Computed values

Compound  System  Functional  Remark  Result
a-In-Zn-O (cation ratio In:Zn = 5:1)  O atom (bonded to 1 In and 3 Zn; 3.04 Å from the defect) at an O vacancy (charge +2; the missing O was bonded to 2 In and 1 Zn; nearest metals Zn at 2.3 Å, In at 2.5 Å, In at 2.9 Å, Zn at 3.2 Å and In at 3.2 Å)  HSE06 on r²SCAN geometries  such values missed their lab check; a learned potential made the glass  oxygen-17 quadrupolar coupling C_Q -3.32 MHz
a-In-Ga-O (cation ratio In:Ga = 1:5)  O atom (neighbours Ga at 1.90 Å (which has 5 O), Ga at 1.91 Å (4 O), Ga at 1.92 Å (3 O); 2.62 Å from the defect) at an O vacancy holding one H (charge +1; as H on metal; the missing O was bonded to 1 In and 2 Ga; nearest metals Ga at 1.8 Å, In at 2.3 Å, Ga at 3.0 Å, Ga at 3.6 Å and Ga at 3.7 Å)  DFT-r2SCAN  such values missed their lab check; a learned potential made the glass; includes a lasting rearrangement of the glass  oxygen-17 quadrupolar coupling C_Q 5.27 MHz; asymmetry parameter of the nuclear quadrupole interaction 0.52
amorphous In2O3  O atom (neighbours In at 2.13 Å (which has 5 O), In at 2.16 Å (5 O), In at 2.18 Å (6 O), In at 2.28 Å (5 O); 2.53 Å from the defect) at an O vacancy holding one H (charge +1; as H on metal; the missing O was bonded to 4 In; nearest metals In at 2.0 Å, In at 2.1 Å, In at 2.2 Å, In at 2.9 Å and In at 3.5 Å)  LAK on r²SCAN geometries  such values missed their lab check; a learned potential made the glass; the sign means little, as η is near 1  oxygen-17 quadrupolar coupling C_Q -2.02 MHz; asymmetry parameter of the nuclear quadrupole interaction 0.96
amorphous In-Ga oxide (In:Ga = 2:1)  O atom (bonded to 2 In and 1 Ga at 1.91 to 2.14 Å), defect-free, quenched sample 7  LAK on r²SCAN geometries  such values missed their lab check; a learned potential made the glass  oxygen-17 quadrupolar coupling C_Q 4.46 MHz